r²SCAN with HSE06 band edges predicts that the Zn<sub>Al</sub> defect in Al<sub>7</sub>BN<sub>8</sub> (space group Cm) (an ordered alloy, on the 4b site with 4 N neighbours at a mean 1.90 Å, in the growth that favours it most, with chemical potentials relative to the elements of 0 eV for Zn and -2.23 eV for Al) (remark: the host itself is unstable; the chemical potentials are unsure; not checked against measurements) has a formation energy with Fermi level at valence band top (charge +3) of -0.18 eV, a formation energy with Fermi level at valence band top (charge +2) of -0.06 eV, a formation energy with Fermi level at valence band top (charge +1) of 1.23 eV, a formation energy with Fermi level at valence band top (charge -1) of 3.50 eV, a formation energy with Fermi level at valence band top (charge -2) of 9.01 eV and a formation energy with Fermi level in mid gap of 0.96 eV.
r²SCAN with HSE06 band edges + a hydrogenic model with r²SCAN's band mass gives the Zr<sub>Ga</sub> defect in GaInO<sub>4</sub>Zn (space group R3m) (in the growth that favours it most, with chemical potentials relative to the elements of -5.1 eV for Zr and -0.8 eV for Ga) (remark: not checked against measurements) a formation energy with Fermi level at valence band top (charge 0) of 1.15 eV.
r²SCAN with HSE06 band edges gives the Cl<sub>O</sub> defect in anatase (O<sub>2</sub>Ti) (in the growth that favours it most, with chemical potentials relative to the elements of -1.9 eV for Cl and -3.99 eV for O) (remark: not converged with the cell's size; not checked against measurements) a formation energy with Fermi level at valence band top (charge +1) of -1.84 eV and a formation energy with Fermi level in mid gap of -0.02 eV.
r²SCAN with HSE06 band edges gives the Cr<sub>Ga</sub> defect in GaN (in the growth that favours it most, with chemical potentials relative to the elements of -0.72 eV for Cr and -0.27 eV for Ga) (remark: not checked against measurements) a formation energy with Fermi level at valence band top (charge +2) of -0.92 eV, a formation energy with Fermi level at valence band top (charge +1) of -0.63 eV, a formation energy with Fermi level at valence band top (charge 0) of 1.75 eV, a formation energy with Fermi level at valence band top (charge -1) of 5.04 eV and a formation energy with Fermi level in mid gap of 0.98 eV.
r²SCAN with HSE06 band edges gives the Ti<sub>Ca</sub> defect in alpha-CaF<sub>2</sub> (in the growth that favours it most, with chemical potentials relative to the elements of -0.19 eV for Ti and -3.08 eV for Ca) (remark: the defect may not keep this charge in a larger cell; an unsure finite-size correction; not checked against measurements) a formation energy with Fermi level at valence band top (charge -3) of 28.30 eV.
HSE06 predicts that the C<sub>Y</sub> defect in YAG (Al<sub>5</sub>O<sub>12</sub>Y<sub>3</sub>) (with the pure elements as reservoirs) (remark: a hybrid suits this metal reservoir poorly; not checked against measurements) has a formation energy with Fermi level at valence band top (charge -3) of 27.34 eV.
r²SCAN with HSE06 band edges predicts that the Y<sub>Ga</sub> defect in CuAu-ordered Ga<sub>0.5</sub>Al<sub>0.5</sub>As (an ordered alloy, in the growth that favours it most, with chemical potentials relative to the elements of -3.64 eV for Y and -0.9 eV for Ga) (remark: the defect may not keep this charge in a larger cell; not checked against measurements) has a formation energy with Fermi level at valence band top (charge -1) of 4.57 eV.
r²SCAN+rVV10 with HSE06 band edges predicts that the Ta<sub>i</sub> defect in ordered InAs<sub>0.25</sub>P<sub>0.75</sub> (space group P-43m) (an ordered alloy, in the growth that favours it most, with chemical potentials relative to the elements of -1.38 eV for Ta) (remark: a lower state may be missing; not checked against measurements) has a formation energy with Fermi level at valence band top (charge +2) of 3.56 eV, a formation energy with Fermi level at valence band top (charge +1) of 4.56 eV and a formation energy with Fermi level in mid gap of 4.70 eV.
r²SCAN+rVV10 with HSE06 band edges gives interstitial F in monoclinic As2Se3 (space group P21/c) (in the growth that favours it most, with chemical potentials relative to the elements of -2.95 eV for F) (remark: a lower state may be missing; the defect may not keep this charge in a larger cell; not checked against measurements) a formation energy with Fermi level at valence band top (charge +2) of 1.09 eV.
r²SCAN+rVV10 with HSE06 band edges gives Ni on W's site in 2H-WS2 (space group P63/mmc) (in the growth that favours it most, with chemical potentials relative to the elements of -0.71 eV for Ni and -2.04 eV for W) (remark: the defect may not keep this charge in a larger cell; an unsure finite-size correction; not checked against measurements) a formation energy with Fermi level at valence band top (charge -4) of 9.10 eV.
r²SCAN+rVV10 with HSE06 band edges gives the Cr<sub>i</sub> defect in alpha-GeTe (in the growth that favours it most, with chemical potentials relative to the elements of -1.27 eV for Cr) (remark: a lower state may be missing; the defect may not keep this charge in a larger cell; not checked against measurements) a formation energy with Fermi level at valence band top (charge +4) of 2.72 eV and a formation energy with Fermi level at valence band top (charge +3) of 2.21 eV.
r²SCAN with HSE06 band edges gives the Ga<sub>Si</sub> defect in zircon-type HfO<sub>4</sub>Si (in the growth that favours it most, with chemical potentials relative to the elements of -3.57 eV for Ga and -7.1 eV for Si) (remark: not checked against measurements) a formation energy with Fermi level at valence band top (charge +1) of 3.35 eV, a formation energy with Fermi level at valence band top (charge -1) of 3.75 eV, a formation energy with Fermi level at valence band top (charge -3) of 17.66 eV and a formation energy with Fermi level in mid gap of 0.13 eV.
r²SCAN+rVV10 with HSE06 band edges gives the Cl<sub>i</sub> defect in AsIn (in the growth that favours it most, with chemical potentials relative to the elements of -1.71 eV for Cl) (remark: a lower state may be missing; not checked against measurements) a formation energy with Fermi level at valence band top (charge +1) of 1.84 eV and a formation energy with Fermi level in mid gap of 2.06 eV.
r²SCAN+rVV10 with HSE06 band edges gives the Er<sub>Mo</sub> defect in 2H-MoS<sub>2</sub> (in the growth that favours it most, with chemical potentials relative to the elements of -5.88 eV for Er and -2.92 eV for Mo) (remark: the defect may not keep this charge in a larger cell; the guest's 4f shell is frozen; not checked against measurements) a formation energy with Fermi level at valence band top (charge +1) of 4.06 eV.
r²SCAN with HSE06 band edges gives the Fe<sub>Ge</sub> defect in zinc-blende Ge<sub>0.5</sub>Si<sub>0.5</sub> (in the growth that favours it most, with chemical potentials relative to the elements of -0.84 eV for Fe and 0 eV for Ge) (remark: the defect may not keep this charge in a larger cell; not checked against measurements) a formation energy with Fermi level at valence band top (charge -3) of 6.39 eV.
r²SCAN with HSE06 band edges gives interstitial Au in hexagonal La2O3 (space group P-3m1) (in the growth that favours it most, with chemical potentials relative to the elements of 0 eV for Au) (remark: a lower state may be missing; not checked against measurements) a formation energy with Fermi level at valence band top (charge +3) of -1.29 eV, a formation energy with Fermi level at valence band top (charge +2) of 0.37 eV, a formation energy with Fermi level at valence band top (charge +1) of 1.69 eV, a formation energy with Fermi level at valence band top (charge 0) of 5.08 eV, a formation energy with Fermi level at valence band top (charge -1) of 7.44 eV and a formation energy with Fermi level in mid gap of 4.33 eV.
r²SCAN with HSE06 band edges gives the W<sub>B</sub> defect in c-BN (in the growth that favours it most, with chemical potentials relative to the elements of 0 eV for W and -1.6 eV for B) (remark: not converged with the cell's size; an unsure finite-size correction; not checked against measurements) a formation energy with Fermi level at valence band top (charge +3) of 5.43 eV and a formation energy with Fermi level at valence band top (charge +2) of 5.70 eV.
r²SCAN with HSE06 band edges predicts that the Mn<sub>Si</sub> defect in alpha-N<sub>4</sub>Si<sub>3</sub> (space group P31c) (on the 6c site with 4 N neighbours at a mean 1.74 Å, in the growth that favours it most, with chemical potentials relative to the elements of -0.66 eV for Mn and -1.6 eV for Si) (remark: an unsure finite-size correction; not checked against measurements) has a formation energy with Fermi level at valence band top (charge -3) of 15.47 eV.
r²SCAN+rVV10 with HSE06 band edges gives the Y<sub>Mo</sub> defect in 2H-MoTe<sub>2</sub> (space group P6<sub>3</sub>/mmc) (in the growth that favours it most, with chemical potentials relative to the elements of -4.07 eV for Y and -0.72 eV for Mo) (remark: not checked against measurements) a formation energy with Fermi level at valence band top (charge 0) of 2.62 eV, a formation energy with Fermi level at valence band top (charge -1) of 3.09 eV, a formation energy with Fermi level at valence band top (charge -2) of 3.88 eV, a formation energy with Fermi level at valence band top (charge -3) of 4.96 eV and a formation energy with Fermi level in mid gap of 2.49 eV.
r²SCAN with HSE06 band edges predicts that the Ga<sub>Zr</sub> defect in ordered Hf<sub>0.5</sub>Zr<sub>0.5</sub>O<sub>2</sub> (space group Cmmm) (in the growth that favours it most, with chemical potentials relative to the elements of -3.57 eV for Ga and -9.04 eV for Zr) (remark: the host itself is unstable; the chemical potentials are unsure; not checked against measurements) has a formation energy with Fermi level at valence band top (charge +2) of 1.72 eV, a formation energy with Fermi level at valence band top (charge +1) of 2.02 eV, a formation energy with Fermi level at valence band top (charge -1) of 2.92 eV and a formation energy with Fermi level in mid gap of 0.27 eV.
r²SCAN with HSE06 band edges gives Y on Zn's site in Zn2SnO4 (space group P4122) (on the 4c site with 4 O neighbours at a mean 1.99 Å, with chemical potentials relative to the elements of 0 eV for Y and 0 eV for Zn) (remark: not checked against measurements) a formation energy with Fermi level at valence band top (charge +1) of -7.18 eV and a formation energy with Fermi level in mid gap of -5.55 eV.
r²SCAN with HSE06 band edges gives the As<sub>O</sub> defect in polar orthorhombic O<sub>2</sub>Zr (on the 4a site with 3 Zr + 1 O neighbours at a mean 2.23 Å, in the growth that favours it most, with chemical potentials relative to the elements of -0.21 eV for As and -4.37 eV for O) (remark: an unsure finite-size correction; not checked against measurements) a formation energy with Fermi level at valence band top (charge +5) of -7.89 eV and a formation energy with Fermi level at valence band top (charge +4) of -5.15 eV.
r²SCAN with HSE06 band edges gives the Pt<sub>Si</sub> defect in 3C-CSi (in the growth that favours it most, with chemical potentials relative to the elements of -0.86 eV for Pt and -0.59 eV for Si) (remark: not checked against measurements) a formation energy with Fermi level at valence band top (charge +2) of 3.21 eV, a formation energy with Fermi level at valence band top (charge +1) of 4.12 eV, a formation energy with Fermi level at valence band top (charge 0) of 5.51 eV, a formation energy with Fermi level at valence band top (charge -1) of 7.40 eV, a formation energy with Fermi level at valence band top (charge -2) of 10.26 eV and a formation energy with Fermi level in mid gap of 5.23 eV.
r²SCAN with HSE06 band edges predicts that B on O's site in MgO (space group Fm-3m) (in the growth that favours it most, with chemical potentials relative to the elements of -0.27 eV for B and -5.95 eV for O) (remark: not checked against measurements) has a formation energy with Fermi level at valence band top (charge +1) of 2.78 eV, a formation energy with Fermi level at valence band top (charge 0) of 5.40 eV, a formation energy with Fermi level at valence band top (charge -1) of 10.43 eV and a formation energy with Fermi level at valence band top (charge -2) of 16.48 eV.